{"compound": "Ga4AlSb2As3", "space_group": "Cm", "method": "optB88-vdW", "energy of mixing from Ga4AlSb5 and Ga4AlAs5 in the Imm2 structure [meV/atom]": 18.57}